r²SCAN predicts that the (0001) facet of rhombohedral Al2Pt7Ca3 (space group R-3m) (top layer Pt, then Ca) has a work function Φ of 3.89 eV.